With TASK on r²SCAN geometries, we obtain for MgZnO<sub>2</sub> (Pmc21) with 12.5% of the Mg sites occupied by Mo (2.6×10²¹ cm⁻³) (ordered alloy, periodic array of neutral dopants, at the undoped r2SCAN lattice, site symmetry 1, no spin-orbit coupling) (remark: not checked against measurements; the host is distorted throughout the cell; another form is close in energy, and other methods may prefer it) a calculated gap between occupied and unoccupied bands of the doped supercell at the sampled k-points of 1.418 eV.
With DFT (r2SCAN), we obtain for Si<sub>3</sub>Ge in the P-4m2 structure with 6.25% substitution of Ge by Se (7.5×10²⁰ cm⁻³) (ordered alloy, periodic array of neutral dopants, at the undoped r2SCAN lattice, no spin-orbit coupling) (remark: not checked against measurements; a negative gap means that bands overlap; its carriers are neither clearly free nor bound) a calculated gap between occupied and unoccupied bands of the doped supercell at the sampled k-points of -0.146 eV.
With HSE06 on r²SCAN+rVV10 geometries, we obtain for 2H-MoSe2 (P63/mmc) with Hf on 4.17% of the Mo sites (6.7×10²⁰ cm⁻³) (bulk layered crystal, periodic array of neutral dopants, at the undoped r2SCAN+rVV10 lattice, no spin-orbit coupling) (remark: not checked against measurements; its carriers are neither clearly free nor bound) a calculated gap between occupied and unoccupied bands of the doped supercell at the sampled k-points of 0.121 eV.
Calculations on 4H-SiC (P63mc) with Cd on 1.56% of the C sites (7.6×10²⁰ cm⁻³) (periodic array of neutral dopants, site beside 4 Si (hexagonal), at the undoped r2SCAN lattice, site symmetry 3m, no spin-orbit coupling) with DFT (r2SCAN) (remark: not checked against measurements; other states lie between the host-like edges) yield a calculated gap between occupied and unoccupied bands of the doped supercell at the sampled k-points of 0.298 eV.
Calculations on GaAlAs<sub>2</sub>:O (P-4m2, 6.25% of As sites, [O] = 1.4×10²¹ cm⁻³) (ordered alloy, periodic array of neutral dopants, at the undoped r2SCAN lattice, site symmetry mm2, no spin-orbit coupling) with HSE06 on r²SCAN geometries (remark: not checked against measurements; another form is close in energy, and other methods may prefer it) yield a calculated gap between occupied and unoccupied bands of the doped supercell at the sampled k-points of 0.124 eV.
With TASK on r²SCAN+rVV10 geometries, we obtain for S-site-doped 2H-WS<sub>2</sub> (P63/mmc) with an atomic ratio Cl/(S + Cl) of 1% (3.7×10²⁰ cm⁻³) (bulk layered crystal, periodic array of neutral dopants, at the undoped r2SCAN+rVV10 lattice, site symmetry m, no spin-orbit coupling) (remark: not checked against measurements; another form is close in energy, and other methods may prefer it; other states lie between the host-like edges) a calculated gap between occupied and unoccupied bands of the doped supercell at the sampled k-points of 0.512 eV.